Simulation summary

According to TM, Mg3MoP4 (Pmn21, No. 31) has a calculated smallest direct gap of 0.986 eV.
At the MGGAC level, Sr4YSc7O16 (Pm, No. 6) shows a calculated smallest direct gap of 4.309 eV.
At the HISS level, chalcopyrite CdSnAs2 (under biaxial strain of -1% in the (100) plane) shows a calculated smallest direct gap of 0.661 eV, an energy relative to the unstrained cell of 1.494 meV/atom and a mean in-plane stress, positive in tension of -0.854 GPa. Experimentally, unstrained CdSnAs2 (chalcopyrite, I-42d) has a band gap of 0.26 eV (298 K).
According to HISS, NaYSSe (R3m, No. 160) has a calculated smallest direct gap of 4.256 eV, a hole mass (harmonic mean over directions) of 0.555 m_e, a shear modulus (Hill average) of 30.01 GPa, a Young's modulus (Hill average) of 73.85 GPa, an elastic constant C11 of 105.9 GPa and an elastic constant C12 of 27.73 GPa.
At the HSE06 level, SrPb2O2F2 (C2/m, No. 12) shows a calculated smallest direct gap of 3.439 eV.
According to DD-RSH-CAM, Zn4S2SeTe (Pm, No. 6) (+0.8% axial strain in the [100] direction) has a calculated smallest direct gap of 2.361 eV.
At the HSE06 level, InGa2AlP4 (I-4) shows a calculated smallest direct gap of 2.368 eV.
According to mBJ, HfZrGe2O8 (I-4, No. 82) has a calculated smallest direct gap of 5.604 eV.
At the HSE06 level, In3AsO4 (P63, No. 173) shows a calculated smallest direct gap of 2.177 eV, a hole mass (harmonic mean over directions) of 0.783 m_e, a shear modulus (Hill average) of 10.09 GPa, a Young's modulus (Hill average) of 23.59 GPa, an elastic constant C11 of 19.05 GPa and an elastic constant C12 of 4.73 GPa.
According to GLLB-SC, Pb5GeSe6 (C2/m, No. 12) has a calculated smallest direct gap of 0.834 eV.
At the r²SCAN+D3(BJ) level, SrLaAgSe3 (Cmcm, No. 63) shows a calculated smallest direct gap of 2.188 eV.
According to HSE06, Mg2SrS3 (P-3m1, No. 164) has a calculated smallest direct gap of 3.966 eV.
At the PBEsol level, Fr2KYI6 (Fm-3m, No. 225) shows a calculated smallest direct gap of 3.228 eV.
According to mBEEF, Cs3AuBr2 (I4/mmm, No. 139) has a calculated smallest direct gap of 3.245 eV.
According to DD-RSH-CAM, 2-MnP4 (P-1, No. 2) ((010) in-plane biaxial strain of +2%, no out-of-plane cell relaxation) has a calculated smallest direct gap of 2.067 eV. Experimentally, unstrained MnP4 (monoclinic 8-layer (8L), C2/c) has a band gap of 0.28 eV (single crystal, thermal gap, twice the resistivity activation energy, resistivity vs temperature).
At the r2SCAN level, Ga4AlAs3N2 (C2) (at 12 GPa) shows a calculated smallest direct gap of 1.411 eV.